{"compound": "trigonal ordered Ta₁.₅Nb₀.₅VC₃", "space_group": "P3m1", "system": "neutral carbon vacancy defect (site 4 of 6), 48 atoms per supercell", "method": "MS-PBEl", "electronic DOS in a window of about ±0.4 eV centered on the Fermi energy [states/eV per atom]": 0.404}
{"compound": "1T-TiS2", "space_group": "P-3m1", "method": "r2SCAN+D3(BJ)", "unit cell dimension a [Å]": 3.403, "cell parameter along the c axis [Å]": 5.698, "experiment": "a = 3.4, c = 5.69 Å (CdI2 type)"}
{"compound": "SrGeF", "system": "(11-20)-oriented slab, film thickness ~8 Å, plane indexed on the ordered lattice, Pb replacing the outermost Ge atoms", "method": "r2SCAN", "valence band maximum below the vacuum level [eV]": 3.50}
{"compound": "cubic TaNi₅", "space_group": "F-43m", "system": "neutral nickel vacancy defect (16-fold site), 24 atoms per supercell", "method": "TM", "electronic DOS in a window of about ±0.4 eV centered on the Fermi energy [states/eV per atom]": 0.860}
{"compound": "rhombohedral Ti₂PS₂", "space_group": "R-3m", "method": "WC", "calculated band-gap energy [eV]": 0.00}
{"compound": "NiTa2O6", "space_group": "P42/mnm", "system": "(001) surface, 18.0 Å film", "method": "r2SCAN", "net spin moment [μB/atom]": 0.22}
{"compound": "cubic Zr₂AgS₄", "space_group": "Fd-3m", "system": "nitrogen substitutional on sulfur, sublattice concentration 1/32", "method": "PBEsol", "electronic DOS in a window of about ±0.4 eV centered on the Fermi energy [states/eV per atom]": 0.360}
{"compound": "Zr₃Ir₂PdAl₃", "system": "(10-10)-oriented slab, roughly 12 angstroms thick, using the ordered phase's crystallographic axes", "method": "PBEsol", "workfunction [eV]": 4.03}